Computed values

Calculations on SnHfO4 (space group P2_1/m, monoclinic) (P21/m-ordered, unlike-pair fraction 60%) with LAK (remark: doubtful: it includes the strain energy of another functional's geometry) yield an energy relative to the P21/m order with 40% unlike pairs of 2.188 meV/atom.